Simulation summary

formula  case  functional  remark  result
hydroxylated (101) face of α-cristobalite SiO2 with 4.9 OH nm⁻² present as single silanols  band of the antisymmetric C-H stretch of CH3 bonded to Al (4 modes per cell) at the reacting site after the step O-SiMe3* + AlMe3 → O-AlMe2* + SiMe4 (earlier: SiMe3(NMe2) binds at O-H and loses NMe2 as HNMe2), 1.6 nm² cell  rev-vdW-DF2  the product may have lower forms  mean bond length ⟨r⟩ of the stretching bonds 1.105 Å
a-InGaZnO4 (6.9 OH/nm²)  band of the Si-H stretch of SiH3 bonded to O (the 3rd highest in wavenumber of 3 such; one mode per cell) at the reacting site before the step O-H* + O-SiH3* → (O)2SiH2* + H2 (earlier: SiH3(NiPr2) binds at O-H and loses NiPr2 as HNiPr2), 1.2 nm² cell  rev-vdW-DF2  one small patch, and a learned potential made the glass  mean bond length ⟨r⟩ of the stretching bonds 1.508 Å
(0001) surface of β-Si3N4 bearing 6.0 NH2 and 6.0 NH per square nanometer  band of the Hf-N stretch of NH2 bonded to Hf (one mode per cell) at the reacting site before the step N-Hf(NH2)(NEtMe)2* + NH3 → N-Hf(NH2)2(NEtMe)* + HNEtMe (earlier: Hf(NEtMe)4 binds at N-H and loses NEtMe as HNEtMe, then NH3 replaces the grafted group's NEtMe with NH2, releasing HNEtMe), 1.5 nm² cell  r2SCAN+rVV10  -  mean bond length ⟨r⟩ of the stretching bonds 2.102 Å; longitudinal Cartesian force constant between the bonded atoms 13.5 eV/Å²
hydroxylated m-HfO2(-111) with 2.3 terminal and 2.3 bridging OH groups per nm²  band of the Hf-O stretch of OH bonded to two Hf (mixed with the bend of OH bonded to two Hf; 2 modes per cell) at the reacting site after the step O-H* + TaCl5 → O-TaCl4* + HCl, 1.3 nm² cell  r2SCAN+rVV10  the product may have lower forms  mean bond length ⟨r⟩ of the stretching bonds 2.096 Å; longitudinal Cartesian force constant between the bonded atoms 7.3 eV/Å²